Simulation summary

CoNi2Ga in P4/mmm by DFT-r2SCAN → volume 11.3 Å³/atom